First-principles data

Calculations on ZrMoGe₂Sb₂ (space group P4mm, tetragonal) with PBEsol (remark: doubtful) yield a Drude plasma energy ħω_p along the c axis of 2.417 eV and a ρ0 × λ (∥ c) of 35.78 10⁻¹⁶ Ω m².
Calculations on Lu₂Y₂GaN₅ (space group R3̄m, rhombohedral) (lattice fixed to that of Lu₂In₂GaN₅) with r²SCAN (remark: without LO-TO splitting) yield a highest phonon wavenumber at q = 0 (without LO–TO splitting) of 644 cm^-1.
Calculations on Ti₂CN (space group Pnnm, orthorhombic) with HSEsol yield a theoretical VBM–CBM gap of 0.00 eV.
With r2SCAN+D3(BJ)-ATM, we obtain for Be₃ZnSeTe₃ (space group R3m, rhombohedral) an average volume per atom of 22.4 Å³ per atom.
Calculations on SnZn₄SSe₄ (space group R3m, rhombohedral) with r²SCAN yield an average volume per atom of 24.3 Å³ per atom.
With PBEsol, we obtain for ScSnTe (space group P4/nmm, tetragonal) ((001)-plane biaxial strain: -0.5%) a lattice strain perpendicular to the (001) planes of 0.305 %.
With r²SCAN, we obtain for Na2Ca2SbBi (space group P4mm) (remark: without LO-TO splitting) a highest phonon wavenumber at q = 0 (without LO–TO splitting) of 209 cm^-1.
Calculations on SrIn₄AgPd₂ (space group Immm, orthorhombic) with PBEsol (remark: without LO-TO splitting) yield a highest phonon wavenumber at q = 0 (without LO–TO splitting) of 175 cm^-1.
Calculations on ZrTi₂Pd (space group P4/mmm, tetragonal) with PET-OMAD-S (machine-learned potential) yield a bulk modulus K of 113 GPa.
Calculations on ScAgSe₂ (space group P4̄2₁m, tetragonal) with PET-OMat-S (machine-learned potential) yield an average volume per atom of 22.1 Å³ per atom.
Calculations on LuBO3 (space group Pmmn) with PBEsol (remark: without LO-TO splitting) yield a highest phonon wavenumber at q = 0 (without LO–TO splitting) of 1456 cm^-1.
Calculations on HfTaAg (space group P4/nmm, tetragonal) with LDA yield a D(E) averaged from about 0.2 eV below to about 0.2 eV above EF of 0.850 states/eV per atom.
With r²SCAN, we obtain for In3Al2P5 (space group I-4m2) (-1% biaxial strain in the (001) plane) a lattice strain perpendicular to the (001) planes of 1.052 %.
Calculations on In₃GaSe₄ (space group R3m, rhombohedral) with rVV10 yield a bulk modulus K of 29 GPa.
With HSE06, we obtain for Ge₂PtS₆ (space group C2/m, monoclinic) a theoretical direct band gap of 1.875 eV.
With HSE06, we obtain for In₃AlSbAs₃ (space group Pmm2, orthorhombic) (lattice fixed to that of In₃AlSbP₃) a theoretical VBM–CBM gap of 1.13 eV.